Compound  Space group  System  Functional  Remark  ⁹¹Zr Fermi contact term A_iso [MHz]
monoclinic zirconium(IV) oxide  P2_1/c, no. 14  V_O-V_O pair, charge -1, spin 1/2, on the O site with 4 Zr at a mean 2.21 Å and the O site with 4 Zr at a mean 2.21 Å, about Ci symmetry, nucleus: Zr with 6 O at 2.05 to 2.29 Å, 3.36 Å from the atom with the most spin, mean of 2 alike  PBEsol on HSE06 geometries  hardly checked against measurements for such a metal; much of the isotropic part may be the PAW potential's error; the isotropic part is numerically unsure by about 3 MHz; the orbital term is left out, and may be large; the isotropic part lacks core polarization  12.7